First-principles data

Compound & Space group & Theory & Mean interatomic distance between barium and its 13 nearest neighbouring atoms [Å] \\
\hline
BaSr$_3$Ca$_4$Sb$_4$ & Amm2, #38 & DFT (r2SCAN) & 3.931 \\